Simulation summary

r2SCAN gives O interstitial in amorphous In-Ga-Zn-O (In:Ga:Zn = 2:1:1) (where, in charge state 0, a peroxide bond joins an O lying 2.01 Å from Ga and 2.18 Å from In to an O lying 2.20, 2.21 and 2.60 Å from three In atoms, EF at the conduction band bottom, referenced to half the energy of O2) (remark: a learned potential made the glass; not checked against measurements, and a related check on crystals missed; one site in one model) an E^f (q = 0) of 0.70 eV and an E^f (q = -2) of -0.22 eV.

r2SCAN predicts that Au_{i} diffusion in diamond-cubic germanium (Fd-3m) (path: the lowest for long-range travel, charge +1) (remark: an unconfirmed saddle; this method missed its lab check) has a lowest principal value of the migration dipole tensor, P_saddle − ⟨P_ground⟩ with the ground state averaged over its orientations (positive when it dilates the lattice) of -1.6 eV, an intermediate principal value of the saddle-point elastic dipole tensor relative to the orientation-averaged ground state (positive = expansive) of -1.2 eV and a maximum eigenvalue of the elastic dipole difference P_saddle − ⟨Pgs⟩, with ⟨ ⟩ the average over orientations (positive = expansive) of -0.8 eV.